Computed values

With MACE-MPA-0 (machine-learned potential), we obtain for a P-on-O substitution ($\mathrm{P_{O}}$) in AgBO$_2$ (space group I-42d) (1 out of 16) a substitution energy of 2.3 eV.
Calculations on a neutral Te vacancy ($\mathrm{V_{Te}}$) (site 1 of 2) in ScSb$_3$Se$_4$Te$_2$ (space group P1) (30-atom supercell, elemental reference states) with SevenNet-0+D3(BJ) (machine-learned potential) yield a formation energy of 1.1 eV.
Calculations on the (10-11) Ta$_6$NbCo$_6$ surface (space group R-3m) (12.6 Å thick film) with HSE yield a DOS within ~0.2 eV of E$_F$ of 0.706 states/eV per atom.
With r²SCAN, we obtain for BaPbSrCaTe$_4$ (space group P2/m) a ΔE$_f$ of -1.6 eV/atom.
With vdW-DF2, we obtain for a neutral As interstitial in B6P3AsSb2 (space group Cm) (36-atom cell, from the pure elements) (remark: doubtful: it includes the strain energy of another functional's geometry) a formation energy of 8.0 eV.
With r²SCAN, we obtain for neutral H at an interstitial site ($\mathrm{H_{i}}$) in NaAg$_2$AlF$_6$ (space group R-3) (30-atom supercell, elemental reference states) a formation energy of 1.7 eV.
Calculations on a free-standing 2D crystal of CrTe$_2$I (space group C2/m) (layer count 2) with HSE06+D3(BJ) yield an electron affinity of 4.4 eV.
With r2SCAN+SOC, we obtain for the (101) AgCu$_5$Zn$_4$ surface (space group P4/mmm) (11.4 Å thick film) (remark: doubtful: it includes the strain energy of another functional's geometry) a surface energy of 1.5 J/m2.
Calculations on a Si-on-Al substitution ($\mathrm{Si_{Al}}$) in Sc$_3$InAl$_2$N$_6$ (space group Pmmm) (1 out of 8) with GGA-PBEsol yield a substitution energy of 1.7 eV.
Calculations on the (001) CsYbI$_3$ surface (space group Pnma) (4.2 Å thick film) with r²SCAN yield an E$_{vac}$ − E$_{VBM}$ of 3.3 eV.
Calculations on CsUO$_3$Br (space group P2$_1$/m) with MACE-MPA-0 (machine-learned potential) yield a θ$_D$ from the mean sound velocity of 162.4 K.
With BEEF-vdW, we obtain for the (010) ScZrZn$_2$ surface (space group Cmcm) (4.7 Å thick film) a DOS within ~0.2 eV of E$_F$ of 1.486 states/eV per atom.